Calculated properties

GGA-PBE predicts that Al2TaSbO8 (Cm) (remark: doubtful: it includes the strain energy of another functional's geometry) has a ΔHf of -2.46 eV per atom.
GGA-PBE predicts that O₂Si (C222₁) (remark: doubtful: it includes the strain energy of another functional's geometry) has a ΔHf of -2.68 eV per atom. Experiment gives O2Si (phase not stated) a formation enthalpy of -908.3 kJ/mol, or -3.138 eV/atom (298 K).